Calculated properties

We ran r²SCAN on Y10OsAl3 (P63/mmc, hexagonal) and found that its states at the Fermi level is 0.76 per eV per atom.